DFT results

With r2SCAN+rVV10, we obtain for monoclinic Cs3Pr2DyS6 in C2/m, no. 12 a nearest neighbours (Dy–S) of 2.78 Å, a nearest neighbours (Pr–S) of 2.88 Å and a nearest neighbours (Cs–S) of 3.46 Å.